HSE06 on r²SCAN geometries run on amorphous Ga2O3 (a-Ga2O3), Ga atom (bonded to 4 O and 1 H; to 5 O without the defect; 2.04 Å from the defect) at an O vacancy holding one H (charge +1; as H on metal; the missing O was bonded to 3 Ga; nearest metals Ga at 1.7 Å, Ga at 2.0 Å, Ga at 2.0 Å, Ga at 2.9 Å and Ga at 3.1 Å) (remark: such values missed their lab check; a learned potential made the glass) finished: ⁷¹Ga NMR quadrupolar coupling parameter C_Q = 5.7 MHz
HSE06 on r²SCAN geometries run on amorphous InGaZnO4, Ga atom (bonded to 4 O and 1 H; to 4 O without the defect; 1.95 Å from the defect) at interstitial H (charge -1; as H on metal; nearest metals In at 1.9 Å, Ga at 2.0 Å, Zn at 2.6 Å, Ga at 3.1 Å and Zn at 3.4 Å) (remark: such values missed their lab check; a learned potential made the glass; usually not the lowest form at this charge) finished: ⁷¹Ga NMR quadrupolar coupling parameter C_Q = 12.4 MHz
LAK on r²SCAN geometries run on non-crystalline In–Ga–Zn oxide with [In]:[Ga]:[Zn] = 1:2:1, Ga atom (with a share of the trapped electrons; neighbours O at 1.90, 1.96 and 2.08 Å; nearest metal Zn at 2.38 Å; 4.02 Å from the defect) at an O vacancy holding one H (charge -1; as H on metal; the missing O was bonded to 1 In, 2 Ga and 1 Zn; nearest metals Zn at 1.8 Å, In at 2.2 Å, Ga at 2.4 Å, Ga at 3.1 Å and Zn at 3.4 Å) (remark: such values missed their lab check; a learned potential made the glass; it may ionize in a larger cell; metals trap two of the electrons, and in HSE06 such forms are almost never as stable as charge +1) finished: ⁷¹Ga NMR quadrupolar coupling parameter C_Q = -33.3 MHz, asymmetry parameter η of the electric field gradient tensor = 0.43
r²SCAN with semicore states run on non-crystalline In–Ga–Zn oxide with [In]:[Ga]:[Zn] = 1:3:2, Ga atom (bonded to 4 O at 1.83 to 1.88 Å) (the higher in coupling of 2 such), quenched structure 1, no defects (remark: such values missed their lab check; a learned potential made the glass) finished: ⁷¹Ga NMR quadrupolar coupling parameter C_Q = -16.3 MHz
HSE06 on r²SCAN geometries run on amorphous Ga-Zn oxide (Ga:Zn = 5:1), Ga atom (bonded to 5 O; 3.75 Å from the defect) at an O vacancy (charge 0; the missing O was bonded to 2 Ga and 1 Zn; nearest metals Ga at 1.6 Å, Ga at 1.8 Å, Zn at 2.5 Å, Ga at 3.0 Å and Ga at 3.3 Å) (remark: such values missed their lab check; a learned potential made the glass) finished: ⁷¹Ga NMR quadrupolar coupling parameter C_Q = -16.6 MHz
HSE06 on r²SCAN geometries run on non-crystalline In–Ga–Zn oxide with [In]:[Ga]:[Zn] = 1:4:1, Ga atom (bonded to 4 O at 1.81 to 1.94 Å), quenched structure 2, no defects (remark: such values missed their lab check; a learned potential made the glass) finished: ⁷¹Ga NMR quadrupolar coupling parameter C_Q = -28.4 MHz
HSE06 on r²SCAN geometries run on a-In-Ga-O (cation ratio In:Ga = 1:5), Ga atom (bonded to 5 O at 1.90 to 1.95 Å), quenched structure 1, no defects (remark: such values missed their lab check; a learned potential made the glass) finished: ⁷¹Ga NMR quadrupolar coupling parameter C_Q = 14.2 MHz
LAK on r²SCAN geometries run on a-Ga-Zn-O (cation ratio Ga:Zn = 1:1), Ga atom (bonded to 4 O at 1.79 to 1.92 Å), quenched structure 1, no defects (remark: such values missed their lab check; a learned potential made the glass) finished: ⁷¹Ga NMR quadrupolar coupling parameter C_Q = 23.8 MHz
LAK on r²SCAN geometries run on a-In-Ga-O (cation ratio In:Ga = 1:1), Ga atom (bonded to 5 O at 1.85 to 2.07 Å), quenched structure 1, no defects (remark: such values missed their lab check; a learned potential made the glass; the sign means little, as η is near 1) finished: ⁷¹Ga NMR quadrupolar coupling parameter C_Q = -18.1 MHz
LAK on r²SCAN geometries run on non-crystalline In–Ga–Zn oxide with [In]:[Ga]:[Zn] = 3:1:2, Ga atom (bonded to 5 O at 1.83 to 2.25 Å), quenched structure 7, no defects (remark: such values missed their lab check; a learned potential made the glass) finished: ⁷¹Ga NMR quadrupolar coupling parameter C_Q = -23.9 MHz
DFT (r2SCAN) run on non-crystalline In–Ga–Zn oxide with [In]:[Ga]:[Zn] = 10:1:1, Ga atom (bonded to 5 O; 2.47 Å from the defect) at an O vacancy holding two H (charge +2; as one H on metal and a hydroxyl; the missing O was bonded to 3 In and 1 Zn; nearest metals In at 1.9 Å, In at 2.3 Å, Zn at 2.6 Å, In at 2.8 Å and In at 3.4 Å) (remark: such values missed their lab check; a learned potential made the glass) finished: ⁷¹Ga NMR quadrupolar coupling parameter C_Q = -14.1 MHz, asymmetry parameter η of the electric field gradient tensor = 0.80